MnRu4Ga3 (space group I4/mmm) / r2SCAN meta-GGA / closest Mn–Ru contact distance 2.59 angstrom / closest Ru–Ga contact distance 2.59 angstrom